Simulation summary

Task: estimate the HSE06-D3(BJ)//r²SCAN+rVV10 result for the etch step (*Ge)(*Si)(*SiCl)SiCl + HCl(g) → (*Si)(*SiCl)SiCl2 + *GeH (HCl breaking the Si-Ge back bond; Ge in place of one of the site's Si neighbours) on (2×1)-reconstructed Si(100) surface with each dimer atom capped by a single Cl (1.18 nm² cell) (remark: not checked against measurements).
Answer: pre-reaction adsorption energy (negative = favorable) -0.16 eV and ΔE (separated reactants → product) 0.36 eV